DFT results

tetragonal LaSe2 (lanthanum diselenide) (P4/nmm), (111) surface, terminated by La over Se / r2SCAN+rVV10 / E_vac − EF: 4.50 eV